Computed values

ScZrN₂(112̄0) slab [R3̄m], 9.6 Å thick layer / PET-OMAD-S (machine-learned potential) / surface energy: 3.0 J m-2
Cu₄Ni₂SiGeO₁₀ [Cm] / M06-SX / maximum atom-resolved spin moment: 1.766 μ_B
CdZn₂STe₂ [I4̄m2], neutral V_Te, 30-atom supercell, referenced to the pure elements / r2SCAN / formation energy: 2.2 eV
LuPt₂Si₂ [P4/nmm] / r²SCAN+SOC / DOS within ~0.4 eV of E_F: 0.410 states/eV per atom
Cd₄HgS₃Se₂(010) slab [Imm2], 10.5 Å thick layer / GW (G₀W₀@r²SCAN) / computed energy gap: 2.5 eV
Rh7Pt5 [C2/m] / r2SCAN / unit-cell parameter a: 11.59 Å / unit-cell parameter b: 3.849 Å / c-axis lattice parameter: 8.644 Å / β (conventional cell): 116.6 degrees
U₂O₂Cl₅ [Cmmm] / PBEsol (remark: doubtful) / DOS within ~0.4 eV of E_F: 1.239 states/eV per atom / electron spin polarization in an energy window around E_F: 97.68 %
Ba₃Ga₂Si₄ [C2/m] / r²SCAN+rVV10 / DOS within ~0.4 eV of E_F: 0.398 states/eV per atom